Computed values

Ba₂CdTeO₆ (space group R3̄, No. 148), (0001) biaxial strain, ε_∥ = +3.6%, ε_⊥ = 0 | r2SCAN | mean distance to the nearest neighbour: 2.181 Å | shortest distance from Ba to its first shell of neighbours: 2.870 Å | longest distance from Ba to its first shell of neighbours: 3.283 Å
Zr₄FePd (space group P4/mmm, No. 123) | PBEsol | lowest optical phonon at the zone centre (negative if imaginary): 62.52 cm⁻¹
CsRbLi₂Se₂ (space group P4mm, No. 99) | WC | calculated smallest direct gap: 2.442 eV
MnCdZnO3 (space group P-3m1) | SevenNet-l3i5 (machine-learned potential) (remark: not the ground state) | volume: 11.7 Å³/atom
RhCu2Al3 (space group P4/mmm) | PET-OMat-S (machine-learned potential) | bulk modulus: 138 GPa
Sn5SiO12 (space group Cm) | MACE-MPA-0 (machine-learned potential) | highest zone-centre vibration of the computed cell: 960.5 cm⁻¹
VInF3 (space group Pm-3m), -1% biaxial strain in the (111) plane | HSE06 | highest zone-centre vibration of the computed cell: 492.8 cm⁻¹ | largest spin moment on one atom: 2.447 μB | energy relative to the unstrained cell: 0.830 meV/atom | mean in-plane stress, positive in tension: -0.891 GPa
VZnGa₂ (space group P4/mmm, No. 123) | PBEsol+DMFT | largest lasting moment of a d shell in the paramagnet: 1.033 μB | largest instantaneous moment of a d shell: 2.155 μB | mass enhancement of the quasiparticles: 1.916
AlSc₂Ga₂N₅ (space group R3̄m, No. 166) | DD-r2SCANH | calculated band gap: 2.07 eV
ordered Sn₀.₅Ge₀.₂Si₀.₃ (space group Imm2, No. 44) | HSE06 | volume: 27.6 Å³/atom
InAl2N3 (space group P-3m1), +1.6% uniaxial strain along [11-20] | r2SCAN | calculated smallest direct gap: 3.386 eV
Heusler VRu₂Si | PBEsol (remark: not the ground state) | volume: 12.7 Å³/atom